Task: estimate the ωB97M-V/C-PCM//B3LYP-D4 result for the H2O2-induced oxidation in water of the Ge–Sn linkage in a Ge(OH)3–SnH3 cluster representing GeSn (3 further explicit waters, etchant at 1 mol/L, an alternative to the lowest path found, multistep oxidation) (remark: this method missed its lab check).
Answer: ΔG‡ at 25 °C (maximum rise in G from the reactants or any prior minimum) 113.9 kJ mol⁻¹

Q: What does LC-ωPBE-D3(BJ)/SMD//B3LYP-D4 give for the aqueous cleavage of the Si-Cl bond of Si(OSiH3)3-Cl (a cluster model of SiO2 with leftover Cl) by water (helped by HF) (3 further explicit waters, etchant at 1 mol/L, associative path) (remark: this method missed its lab check)?
A: The ΔG‡ at 25 °C (maximum rise in G from the reactants or any prior minimum) is 61.1 kJ mol⁻¹ and the log10 k (Eyring, per bond, k in s⁻¹, 25 °C, 1 M etchant) is 2.1.

Q: What does DLPNO-CCSD(T)/CBS//B3LYP-D4 plus ωB97M-V/SMD solvation give for the aqueous cleavage of the Si-H bond of Si(SiH3)3-H (a cluster model of silicon) by HF with HCl (3 further explicit waters, etchant at 1 mol/L, its parts already together, direct path with no adduct) (remark: this method missed its lab check)?
A: The ΔG‡ at 25 °C (maximum rise in G from the reactants or any prior minimum) is 102.8 kJ mol⁻¹ and the lg(k/s⁻¹) per bond from Eyring theory at 25 °C and c(preassociated etchant) = 1 mol/L is -5.2.

Q: What does PBE0-D3(BJ)/SMD//B3LYP-D4 give for the aqueous oxidation of the Si-Si bond of SiH2-SiH2 in the ring SiH2(SiH2)4 (a cluster model of amorphous silicon) by HO2⁻ (3 further explicit waters, etchant at 1 mol/L, multistep oxidation) (remark: this method missed its lab check)?
A: The ΔG‡ at 25 °C (maximum rise in G from the reactants or any prior minimum) is 45.0 kJ mol⁻¹ and the log10 k (Eyring, per bond, k in s⁻¹, 25 °C, 1 M etchant) is 4.9.

Q: What does DLPNO-CCSD(T)/CBS//B3LYP-D4 plus ωB97M-V/SMD solvation give for the aqueous cleavage of the Si-Si bond of SiH2(OH)-SiH2PH2 (a cluster model of phosphorus-doped silicon) by OH⁻ (3 further explicit waters, etchant at 1 mol/L, associative path) (remark: this method missed its lab check)?
A: The ΔG‡ at 25 °C (maximum rise in G from the reactants or any prior minimum) is 60.6 kJ mol⁻¹ and the log10 k (Eyring, per bond, k in s⁻¹, 25 °C, 1 M etchant) is 2.2.

Task: estimate the PBE0-D3(BJ)/SMD//B3LYP-D4 result for the aqueous cleavage of the Ge-O bond of Ge(OH)3-OSiH3 (a cluster model of SiGe's oxide) by acetic acid (3 further explicit waters, etchant at 1 mol/L, an alternative to the lowest path found, associative path) (remark: this method missed its lab check).
Answer: ΔG‡ at 25 °C (maximum rise in G from the reactants or any prior minimum) 67.3 kJ mol⁻¹

Q: What does ωB97M-V/SMD//B3LYP-D4 give for the aqueous cleavage of the Si-C bond of SiF3-CH3 (a cluster model of a low-k organosilicate) by F⁻ (4 further explicit waters, etchant at 1 mol/L, associative path) (remark: this method missed its lab check)?
A: The ΔG‡ at 25 °C (maximum rise in G from the reactants or any prior minimum) is 121.6 kJ mol⁻¹, the log10 k (Eyring, per bond, k in s⁻¹, 25 °C, 1 M etchant) is -8.5 and the dilute-limit log k at 25 °C (k = second-order Eyring rate constant per bond in M⁻¹ s⁻¹) is -7.7.

Task: estimate the ωB97M-V/C-PCM//B3LYP-D4 result for Si–N bond cleavage by H3PO4 together with H3O⁺ in the silicon nitride cluster model Si(NH2)2(OH)-NHSiH3 in aqueous solution (3 further explicit waters, etchant at 1 mol/L, its parts already together, associative path) (remark: this method missed its lab check; probably overstates the barrier, as another protonated group would leave first; ωB97M-V's Si-N barriers are far below those from measured etch rates).
Answer: ΔG‡ at 25 °C (maximum rise in G from the reactants or any prior minimum) 63.9 kJ mol⁻¹ and lg(k/s⁻¹) per bond from Eyring theory at 25 °C and c(preassociated etchant) = 1 mol/L 1.6

Task: estimate the DLPNO-CCSD(T)/CBS//B3LYP-D4 plus ωB97M-V/SMD solvation result for Si–O bond scission in Si(OSiH3)(OH)2-OSiH3, a molecular model of SiO2, via acidic hydrolysis with H3O⁺ in water (3 further explicit waters, etchant at 1 mol/L, an alternative to the lowest path found, associative path) (remark: this method missed its lab check; probably too high, as the hydronium must stay beside the bond).
Answer: ΔG‡ at 25 °C (maximum rise in G from the reactants or any prior minimum) 95.6 kJ mol⁻¹

Task: estimate the ωB97M-V/C-PCM//B3LYP-D4 result for aqueous-phase scission of the germanium–silicon bond in GeH(SiH3)(OH)-SiH3 (a molecular model for SiGe) by the OH⁻ ion (3 further explicit waters, etchant at 1 mol/L, associative path) (remark: this method missed its lab check; ωB97M-V's barriers for Ge and SiGe are far above those from measured etch rates).
Answer: ΔG‡ at 25 °C (maximum rise in G from the reactants or any prior minimum) 78.3 kJ mol⁻¹ and log10 k (Eyring, per bond, k in s⁻¹, 25 °C, 1 M etchant) -0.9

Task: estimate the LC-ωPBE-D3(BJ)/SMD//B3LYP-D4 result for F⁻-induced scission of the Si-Br bond of the halogen-etched Si model cluster Si(SiH3)3-Br in water (3 further explicit waters, etchant at 1 mol/L, associative path) (remark: this method missed its lab check; rough, as its top isn't a saddle).
Answer: ΔG‡ at 25 °C (maximum rise in G from the reactants or any prior minimum) 55.0 kJ mol⁻¹ and log10 k (Eyring, per bond, k in s⁻¹, 25 °C, 1 M etchant) 3.2

Q: What does ωB97M-V/SMD//B3LYP-D4 give for the aqueous cleavage of the Si-O bond of Si(SiH3)3-OH (a cluster model of silicon) by HF with H3O⁺ (3 further explicit waters, etchant at 1 mol/L, its parts already together, direct path with no adduct) (remark: this method missed its lab check)?
A: The ΔG‡ at 25 °C (maximum rise in G from the reactants or any prior minimum) is 45.5 kJ mol⁻¹ and the lg(k/s⁻¹) per bond from Eyring theory at 25 °C and c(preassociated etchant) = 1 mol/L is 4.8.

Q: What does PBE0-D3(BJ)/SMD//B3LYP-D4 give for the reaction in water of the HF2⁻ anion with the silicon nitride model compound Si(OH)3-NHSi(OH)3 to break the Si–N bond (3 further explicit waters, etchant at 1 mol/L, associative path) (remark: this method missed its lab check; ωB97M-V's Si-N barriers are far below those from measured etch rates)?
A: The ΔG‡ at 25 °C (maximum rise in G from the reactants or any prior minimum) is 48.0 kJ mol⁻¹ and the log10 k (Eyring, per bond, k in s⁻¹, 25 °C, 1 M etchant) is 4.4.

Task: estimate the LC-ωPBE-D3(BJ)/SMD//B3LYP-D4 result for the aqueous cleavage of the Si-O bond of Si(CH3)3-OSi(OH)3 (a cluster model of a silylated oxide or low-k film) by water (helped by NH3) (3 further explicit waters, etchant at 1 mol/L, direct path with no adduct) (remark: this method missed its lab check).
Answer: ΔG‡ at 25 °C (maximum rise in G from the reactants or any prior minimum) 90.5 kJ mol⁻¹ and log10 k (Eyring, per bond, k in s⁻¹, 25 °C, 1 M etchant) -3.1

Task: estimate the ωB97M-V/C-PCM//B3LYP-D4 result for OH⁻-induced Si–H bond rupture in SiH(SiH3)2-H (a molecular model of silicon) in aqueous media (2 further explicit waters, etchant at 1 mol/L, an alternative to the lowest path found, associative path) (remark: this method missed its lab check).
Answer: ΔG‡ at 25 °C (maximum rise in G from the reactants or any prior minimum) 63.5 kJ mol⁻¹

Task: estimate the r2SCAN-D4/SMD//B3LYP-D4 result for the wet chemical oxidation of the Ge-Si bond in SiGe (cluster model Ge(SiH3)(OH)2-SiH3) by HO2⁻ in water (3 further explicit waters, etchant at 1 mol/L, an alternative to the lowest path found, multistep oxidation) (remark: this method missed its lab check; ωB97M-V's barriers for Ge and SiGe are far above those from measured etch rates).
Answer: ΔG‡ at 25 °C (maximum rise in G from the reactants or any prior minimum) 16.9 kJ mol⁻¹